DFT results

| crystal | space group | case | theory | remark | result |
|---|---|---|---|---|---|
| Ir$_{4}$Ge$_{3}$Sb$_{6}$Se$_{3}$ (02-21) | No. 148 | - | r²SCAN | on (02−21) | r2SCAN activation energy for H$_{2}$ dissociation from the gas phase 0 eV |
| GeTa$_{16}$Mo$_{8}$Se$_{47}$ | No. 8 | - | r²SCAN | - | rigidity modulus 23 GPa; Young's modulus E 56 GPa |
| Ac4Al3CrO12 | Im-3m | - | r²SCAN | - | rigidity modulus 132 GPa; Young's modulus E 324 GPa |
| Zr$_{2}$TiVN$_{4}$ (01-15) | No. 166 | - | r²SCAN | - | work function Φ 2.76 eV |
| Ti$_{3}$Te$_{7}$ | No. 59 | scheme: MBD-FI, parts: layers | HSE06 without dispersion (on r2SCAN+D4's structures) | - | E$_{exf}$ (HSE06, no dispersion) 1.3 meV/Å^2 |
| Li$_{2}$MgGeTe$_{4}$ | No. 121 | - | r2SCAN+rVV10 | - | atomic volume 30.4 Å³/atom |
| Al$_{3}$SbP$_{2}$ (102) | No. 113 | - | r2SCAN+rVV10 | may be polar | γ$_{surf}$ 1.16 J m-2 |
| Co2RhPt | P2/m | - | r²SCAN | - | theoretical density 13.35 g/cm3; energy relative to competing phases 26 meV/atom; E$_{coh}$ 5.19 eV atom⁻¹; total density of states (TDOS) at E$_{F}$ 0.66 per eV per atom |
| Cd3(CO3)2 | P-1 | - | r²SCAN | - | formation enthalpy -1.26 eV atom⁻¹ |
| LiPr$_{2}$Ni$_{2}$ (010) | No. 65 | - | RPBE | - | ΔE_N (RPBE) -0.72 eV |
| RbNbTe$_{2}$ | No. 194 | - | r2SCAN+rVV10 | - | formation enthalpy -0.77 eV atom⁻¹ |
| Se2S7 | P31 | - | r2SCAN+rVV10 | - | theoretical density 2.42 g/cm3; energy relative to competing phases 39 meV/atom; E$_{coh}$ 2.95 eV atom⁻¹ |
| Cs$_{2}$MoTeF$_{12}$ | No. 1 | - | HSE06 | - | calculated lowest direct bandgap 3.04 eV |
| Zr$_{2}$Co$_{5}$GeB$_{2}$ | No. 127 | - | r²SCAN | - | rigidity modulus 108 GPa; Young's modulus E 276 GPa |
| LaAlN$_{2}$ (10-12) | No. 152 | - | r²SCAN | - | γ$_{surf}$ 1.84 J m-2 |
| Co$_{5}$Ga$_{4}$Ge | No. 19 | - | r²SCAN | - | net magnetic moment μ 0.42 μB/atom |
| SrNd$_{2}$Co$_{2}$Si$_{3}$O$_{12}$ | No. 142 | - | r2SCAN+U | - | rigidity modulus 75 GPa; Young's modulus E 193 GPa |
| Ca5Sn2Te8 | Immm | (001) surface | r²SCAN | - | γ$_{surf}$ 0.29 J m-2 |
| Ti2Al3 | C2/m | - | PBEsol | - | theoretical density 3.75 g/cm3; energy relative to competing phases 25 meV/atom; total density of states (TDOS) at E$_{F}$ 0.68 per eV per atom |
| InCrNbO7 | P-3 | - | r²SCAN | - | electronic contribution to the dielectric constant from r2SCAN 4.18 |
| PdZr$_{2}$N$_{3}$ (10-3) | No. 11 | - | r²SCAN | - | γ$_{surf}$ 1.49 J m-2 |
| Li$_{2}$ScInO$_{4}$ | No. 119 | - | r²SCAN | - | atomic volume 10.5 Å³/atom |
| Ta35AgTe5Se5 | P2 | - | r2SCAN+rVV10 | - | theoretical density 13.54 g/cm3; energy relative to competing phases 35 meV/atom; E$_{coh}$ 7.21 eV atom⁻¹; total density of states (TDOS) at E$_{F}$ 0.71 per eV per atom |
| MoGa6Al7Sb6As7F | R3 | - | r2SCAN+rVV10 | - | net magnetic moment μ 0.00 μB/atom |